With GGA-PBEsol, we obtain for K3Rb3H4Br2 in C2 a lowest optical phonon frequency at Γ (imaginary shown as negative) of 18.17 cm^-1, an average electronic part of the relative permittivity of 2.772 and a directionally averaged long-wavelength refractive index of 1.665.
Calculations on BaFI in P4/nmm, #129 (in the unit cell of BaFBr) with GGA-PBEsol yield a lowest optical phonon frequency at Γ (imaginary shown as negative) of 75.37 cm^-1, an average electronic part of the relative permittivity of 4.224, a directionally averaged long-wavelength refractive index of 2.055 and a double refraction (n_e − n_o) of -0.055.
Calculations on TiZnIn2 in P4/mmm with GGA-PBEsol yield a lowest optical phonon frequency at Γ (imaginary shown as negative) of 99.10 cm^-1.
With PET-OMAD-S (machine-learned potential), we obtain for CaIn₂PbCl₆ in R3, #146 a lowest optical phonon frequency at Γ (imaginary shown as negative) of 43.74 cm^-1.
Calculations on BeCo₂Si in P4/mmm, #123 with r²SCAN yield a lowest optical phonon frequency at Γ (imaginary shown as negative) of 205.2 cm^-1.
With HSE, we obtain for LaGa₂ in P6/mmm, #191 a lowest optical phonon frequency at Γ (imaginary shown as negative) of 62.73 cm^-1.
With r2SCAN+D3(BJ), we obtain for TeF₆ in Im3̄m, #229 (at 6 gigapascals) a lowest optical phonon frequency at Γ (imaginary shown as negative) of -118.8 cm^-1.
With Stillinger-Weber (force field), we obtain for Cd₆SSe₂Te₃ in Pmm2, #25 a lowest optical phonon frequency at Γ (imaginary shown as negative) of 45.48 cm^-1.
Calculations on Nb₂Pt in I4/mcm, #140 with GGA-PBEsol yield a lowest optical phonon frequency at Γ (imaginary shown as negative) of 90.32 cm^-1, a reflectance R at λ = 589 nm of 60.01 %, an index of refraction at 589 nm of 3.665, an optical extinction coefficient at a wavelength of 589 nm of 3.860, an index of refraction at 193 nm of 1.393 and an optical extinction coefficient at a wavelength of 193 nm of 2.163.
With MACE-MPA-0+D3(BJ) (machine-learned potential), we obtain for AsAl₂CNO in R3̄m, #166 a lowest optical phonon frequency at Γ (imaginary shown as negative) of -74.08 cm^-1.
With PET-OMAD-S (machine-learned potential), we obtain for Zr₃GeN in Cmcm, #63 a lowest optical phonon frequency at Γ (imaginary shown as negative) of 112.9 cm^-1.
Measurements on unstrained CaC2 (I4/mmm) find a size of the birefringence of 0.05 (at 589 nm). Measurements on unstrained CaC2 (tetragonal, I4/mmm) find a refractive index of 1.75 (at 589 nm, 298 K). Calculations on CaC2 in I4/mmm (+1.5% biaxial strain in the (001) plane) with GGA-PBEsol yield a lowest optical phonon frequency at Γ (imaginary shown as negative) of 209.4 cm^-1, an average electronic part of the relative permittivity of 4.101, a directionally averaged long-wavelength refractive index of 2.025 and a double refraction (n_e − n_o) of 0.281.
Calculations on UReB₃ in P6₃/mmc, #194 with MACE-MPA-0 (machine-learned potential) yield a lowest optical phonon frequency at Γ (imaginary shown as negative) of 107.0 cm^-1.
With PET-OMat-S (machine-learned potential), we obtain for PuOs₂Ge₂ in I4/mmm, #139 a lowest optical phonon frequency at Γ (imaginary shown as negative) of 75.28 cm^-1.
With PET-OMat-S (machine-learned potential), we obtain for TiAl₂Pt in P4/mmm, #123 a lowest optical phonon frequency at Γ (imaginary shown as negative) of 126.5 cm^-1.
With PET-OMat-S (machine-learned potential), we obtain for NbAlCo₂ in Amm2, #38 a lowest optical phonon frequency at Γ (imaginary shown as negative) of 83.04 cm^-1.
Calculations on C₁₀H₂₄Cu₂N₄O₈ in P1̄, #2 with rVV10 (remark: not the ground state) yield a lowest optical phonon frequency at Γ (imaginary shown as negative) of 57.26 cm^-1.
With PET-OMAD-S (machine-learned potential), we obtain for InAlTe₂ in Cm, #8 a lowest optical phonon frequency at Γ (imaginary shown as negative) of 28.84 cm^-1.
Calculations on MgPd₄Cu₄ in I4/mmm, #139 with PET-OMat-S (machine-learned potential) yield a lowest optical phonon frequency at Γ (imaginary shown as negative) of 116.8 cm^-1.
Calculations on Hf₃NbCN₃ in Amm2, #38 with GGA-PBEsol yield a lowest optical phonon frequency at Γ (imaginary shown as negative) of 96.89 cm^-1.
With HSE, we obtain for MgHf2Pt4Zn in R-3m a lowest optical phonon frequency at Γ (imaginary shown as negative) of -34.37 cm^-1.
Calculations on Li₅BiO₅ in C2/m, #12 with MACE-MPA-0 (machine-learned potential) yield a lowest optical phonon frequency at Γ (imaginary shown as negative) of 82.13 cm^-1.
Calculations on C₆H₈N₂O₂ in P2₁/c, #14 with PET-OMat-S+D3(BJ) (machine-learned potential) (remark: doubtful: it relaxed to a cell whose proportions differ from the given one's by over 8%) yield a lowest optical phonon frequency at Γ (imaginary shown as negative) of 55.40 cm^-1.
With GGA-PBEsol, we obtain for Zr5MnRh4 in P4/mmm a lowest optical phonon frequency at Γ (imaginary shown as negative) of 39.56 cm^-1.
With MEAM (force field), we obtain for Cr₃Fe in P6₃/mmc, #194 a lowest optical phonon frequency at Γ (imaginary shown as negative) of 91.98 cm^-1.
With MACE-MPA-0 (machine-learned potential), we obtain for ErHf₂Ga₄ in I4/mmm, #139 a lowest optical phonon frequency at Γ (imaginary shown as negative) of 11.81 cm^-1.
With rVV10, we obtain for ScSiSe₃ in P3̄1m, #162 a lowest optical phonon frequency at Γ (imaginary shown as negative) of 70.86 cm^-1.
With GGA-PBEsol, we obtain for Au₅SnAs₂ in Immm, #71 a lowest optical phonon frequency at Γ (imaginary shown as negative) of 23.38 cm^-1.
Calculations on Co6CuAu in P2/m with EAM (force field) yield a lowest optical phonon frequency at Γ (imaginary shown as negative) of 61.39 cm^-1.
Calculations on TaCoNi in Cmcm, #63 with HSE yield a lowest optical phonon frequency at Γ (imaginary shown as negative) of 120.7 cm^-1.
With EAM (force field), we obtain for Ti₃Ni₂Cu in P3̄m1, #164 a lowest optical phonon frequency at Γ (imaginary shown as negative) of 119.3 cm^-1.
With MACE-MPA-0 (machine-learned potential), we obtain for RuPt in P4/mmm a lowest optical phonon frequency at Γ (imaginary shown as negative) of 143.0 cm^-1.